Calculated properties

We ran a mean-field microkinetic model on r2SCAN+rVV10//rev-vdW-DF2 (worse than guessing on published processes) on thermal ALD of Ni on Ni(111) from Ni(acac)2, then chd (doses: 10 Pa for 2 s then 100 Pa for 10 s, with 5 s purges, acac: acetylacetonate, chd: 1,3-cyclohexadiene) (remark: this model missed its lab check; the model has no sink for the precursor's carbon, so any that stays limits growth; self-limited growth, with solid C favoured) and found that its net Ni growth per cycle (300 °C) is 0.99 atoms/nm² and its net Ni growth per cycle (400 °C) is 0.70 atoms/nm².